Within HSE06, Mn on Ga's site next to interstitial Be in wurtzite GaN (space group P63mc) (charge +1, spin 5/2, about Cs symmetry, nucleus: Ga with 4 N at 1.88 to 2.03 Å and 1 Be at 2.27 Å, 3.6 Å from the atom with the most spin, mean of 2 alike) is found to have a C_Q(⁶⁹Ga) of 38.4 MHz, an asymmetry of the EFG tensor of 0.76, a ∫(ρ↑ − ρ↓) dV over the atom's Voronoi cell of 0.007 electrons, a s-projected spin magnetization within the atom's PAW sphere of 0.002 electrons, an integrated p spin density inside the atomic PAW sphere of 0.003 electrons and a d-orbital spin population in the atom's PAW sphere of 0.002 electrons.

A Sr dopant on a Ga site (Sr_Ga) in β-gallia (charge +1, spin 1, on the Ga site with 6 O at a mean 2.00 Å, about Cs symmetry, nucleus: Ga with 6 O at 1.92 to 2.07 Å, 3.24 Å from the atom with the most spin, mean of 2 alike) was studied in HSE06 (remark: a lower, rearranged state exists), where its C_Q(⁶⁹Ga) equals 9.66 MHz, its asymmetry of the EFG tensor equals 0.48, its ∫(ρ↑ − ρ↓) dV over the atom's Voronoi cell equals -0.003 electrons, its s-projected spin magnetization within the atom's PAW sphere equals -0.002 electrons and its integrated p spin density inside the atomic PAW sphere equals -0.003 electrons.

A Ga dopant on an In site complexed with a N dopant on an O site (Ga_In–N_O) in c-indium sesquioxide (charge +2, spin 1/2, on the In site with 6 O at a mean 2.19 Å, about C1 symmetry, nucleus: Ga with 4 O at 1.91 to 2.05 Å and 1 N at 1.92 Å, part of the defect, 1.92 Å from the atom with the most spin) was studied in r2SCAN on HSE06 geometries, where its C_Q(⁶⁹Ga) equals 16.6 MHz and its ∫(ρ↑ − ρ↓) dV over the atom's Voronoi cell equals -0.002 electrons.

A Ga dopant on a Zr site complexed with a Ti dopant on a Zr site (Ga_Zr–Ti_Zr) in monoclinic zirconium oxide (space group P2_1/c) (charge 0, spin 1/2, about C1 symmetry, nucleus: Ga with 4 O at 1.90 to 1.99 Å, part of the defect, 2.61 Å from the atom with the most spin) was studied in HSE06 (remark: a lower, rearranged state exists), where its C_Q(⁶⁹Ga) equals 25.9 MHz, its asymmetry of the EFG tensor equals 0.36, its ∫(ρ↑ − ρ↓) dV over the atom's Voronoi cell equals -0.004 electrons, its s-projected spin magnetization within the atom's PAW sphere equals -0.003 electrons, its integrated p spin density inside the atomic PAW sphere equals -0.004 electrons and its d-orbital spin population in the atom's PAW sphere equals 0.001 electrons.

Within DD-PBE0 on HSE06 geometries, a Li dopant on a Zn site complexed with a Mg dopant on a Zn site (Li_Zn–Mg_Zn) in indium gallium zinc oxide (space group P2/m) (Ga and Zn ordered in rows, charge +1, spin 1, about Cs symmetry, nucleus: Ga with 4 O at 1.84 to 1.87 Å, 2.67 Å from the atom with the most spin, mean of 2 alike) is found to have a C_Q(⁶⁹Ga) of 10.6 MHz and a ∫(ρ↑ − ρ↓) dV over the atom's Voronoi cell of -0.004 electrons.